Task: estimate the r²SCAN result for Cu_{C} in orthorhombic dimolybdenum carbide (Pbcn) (chemical potentials bounded by the elemental phases or spontaneous vacancy formation, competing compounds not considered) (remark: not checked against measurements).
Answer: E_sol(Cu), Mo-rich, μ_Cu = E_bulk(Cu) 4.03 eV and E_sol(Cu), C-rich, μ_Cu = E_bulk(Cu) 4.53 eV

Q: What does RPBE on rescaled r2SCAN geometries give for the V_Ta–F complex in hexagonal tantalum mononitride (P-62m) (energetically preferred Ta site, 3 Ta and 6 N around F, vacancy creation energy counted, F supplied by F2 gas, removed Ta transferred to its elemental reservoir) (remark: not checked against measurements)?
A: The dissolution energy neglecting zero-point vibrations is 0.25 eV and the ZPE-corrected solution energy (ZPE from r2SCAN) is 0.31 eV.

Q: What does RPBE on rescaled r2SCAN geometries give for H_{i} in hexagonal molybdenum phosphide (P-6m2) (most favorable position, H 3-fold coordinated by Mo, with respect to H in gaseous H2) (remark: not checked against measurements)?
A: The dissolution energy neglecting zero-point vibrations is 0.67 eV and the ZPE-corrected solution energy (ZPE from r2SCAN) is 0.75 eV.

Q: What does r²SCAN give for an Al atom inserted into amorphous Pd80Si20 (inserted into the largest voids, then relaxed, average over sites) (remark: not checked against measurements; a learned potential made the glass)?
A: The incorporation energy with respect to bulk Al is -1.33 eV.

Task: estimate the optB86b-vdW on r2SCAN geometries result for Mn_{N} in cubic zirconium mononitride (Fm-3m) (chemical potentials bounded by the elemental phases or spontaneous vacancy formation, competing compounds not considered) (remark: not checked against measurements).
Answer: E_sol(Mn), Zr-rich, μ_Mn = E_bulk(Mn) 3.73 eV and E_sol(Mn), N-rich, μ_Mn = E_bulk(Mn) 6.55 eV

Q: What does PBE0-D3(BJ) on r2SCAN+rVV10 geometries give for one H2 molecule in amorphous HfSiO4 network (most favorable site in one cell, center to nearest glass atom 2.56 Å before insertion, shortest contact after insertion 2.45 Å for H–O) (remark: not checked against measurements; a learned potential made the glass)?
A: The incorporation energy E_inc (free-gas reference, negative means bound) is -0.30 eV.

Q: What does PBEsol on r2SCAN geometries give for an Ca atom inserted into amorphous Si4O5N2 (in the 0 charge state, mean over the most stable site of each cell) (remark: not checked against measurements; a learned potential made the glass)?
A: The incorporation energy with respect to bulk Ca is -2.16 eV and the E_sol vs. isolated Ca atom is -4.27 eV.

Q: What does r²SCAN give for Au on Ru's site in RuAl (Pm-3m) (remark: not checked against measurements)?
A: The Au impurity formation energy, referenced to bulk Au and bulk Ru is -0.23 eV.